Calculated properties

When Rb_Ba in Au2Ca2Ba (Cmc2_1, no. 36) (sublattice concentration 1/6) is calculated with r2SCAN, the substitution energy E_sub is 0.85 eV.
When O_S in 1T-niobium disulfide (sublattice concentration 1/18) is calculated with HSE06+D3(BJ) (remark: doubtful: it includes the strain energy of another functional's geometry), the substitution energy E_sub is -1.57 eV.
When In_Au (5-fold site) in Au3PdLa2Ge4 (P4mm, no. 99) (sublattice concentration 1/12) is calculated with r2SCAN, the substitution energy E_sub is 0.87 eV.
We ran r2SCAN on Se_Cl (next to 1 Au) in AuCuCs2Cl6 (I4/mmm, no. 139) (sublattice concentration 1/18) and found that its substitution energy E_sub is 1.96 eV.
When Cu substituting for Ni (site 1 of 2) in RuPtNi2Al4 (P4/mmm) (1 in 8) is calculated with r2SCAN, the substitution energy E_sub is 0.78 eV.
When As_Sb in PtBa6Sb2 (P31m, no. 157) (sublattice concentration 1/6) is calculated with r²SCAN+SOC (remark: doubtful: it includes the strain energy of another functional's geometry), the substitution energy E_sub is 0.04 eV.
When Ru_Si in Hf5Si3 (P6_3/mcm, no. 193) (sublattice concentration 1/12) is calculated with PBEsol, the substitution energy E_sub is 1.81 eV.
When Sn_Al in AlPtNb6 (Pm-3, no. 200) (sublattice concentration 1/4) is calculated with OFR2 (remark: doubtful: it includes the strain energy of another functional's geometry), the substitution energy E_sub is 0.37 eV.
When I_Se in La3Se4 (I-43d, no. 220) (sublattice concentration 1/16) is calculated with OFR2 (remark: doubtful: it includes the strain energy of another functional's geometry), the substitution energy E_sub is 1.76 eV.
When Hf_Zn in InGaZnO4 (IGZO) (R3m, no. 160) (sublattice concentration 1/4) is calculated with PBEsol, the substitution energy E_sub is -2.39 eV.
We ran PET-OMat-S (machine-learned potential) on Hf_Ta in AlB2-type tantalum diboride (sublattice concentration 1/8) and found that its substitution energy E_sub is -1.29 eV.
We ran N12 on Sb_Si (site 2 of 2) in Ti5Si4 (P4_12_12, no. 92) (sublattice concentration 1/16) (remark: doubtful: it includes the strain energy of another functional's geometry) and found that its substitution energy E_sub is 1.14 eV.
When Sn_Al in AlNbZrC (P-3m1, no. 164) (sublattice concentration 1/8) is calculated with PBEsol, the substitution energy E_sub is -0.56 eV.
When Sn_Mg in RhMgSb (F-43m, no. 216) (sublattice concentration 1/8) is calculated with AM05 (remark: doubtful: it includes the strain energy of another functional's geometry), the substitution energy E_sub is 0.02 eV.
We ran TM on Se_Te (5-fold site) in β-tellurium monoiodide (C2/m, no. 12) (sublattice concentration 1/12) (remark: doubtful: it includes the strain energy of another functional's geometry) and found that its substitution energy E_sub is 0.15 eV.
We ran rev-vdW-DF2 on H_O (5-fold site) in Ca2SnO4 (calcium orthostannate) (Pbam, no. 55) (sublattice concentration 1/32) (remark: doubtful: it includes the strain energy of another functional's geometry) and found that its substitution energy E_sub is 5.33 eV.